Q: What does r2SCAN on HSE06 geometries give for a pair made of an oxygen-site vacancy and a substitutional silicon impurity at the aluminum site in α-aluminium oxide (charge -2, spin 1/2, about C1 symmetry, nucleus: Al with 5 O at 1.88 to 2.06 Å, 2.29 Å from the atom with the most spin)?
A: The quadrupole coupling eQVzz/h of ²⁷Al is -18.3 MHz and the net spin on the atom (in its Voronoi cell) is 0.033 electrons.

Q: What does HSE06 hybrid DFT give for a nitrogen-site vacancy in wurtzite aluminium nitride (charge +2, spin 1/2, about C3v symmetry, nucleus: Al with 3 N at 1.82 Å, 3.66 Å from the atom with the most spin)?
A: The quadrupole coupling eQVzz/h of ²⁷Al is 28.4 MHz, the field-gradient asymmetry η is 0.00, the net spin on the atom (in its Voronoi cell) is 0.075 electrons, the net s spin on the atom (in its PAW sphere) is -0.001 electrons, the net p spin on the atom (in its PAW sphere) is 0.004 electrons and the net d spin on the atom (in its PAW sphere) is 0.003 electrons.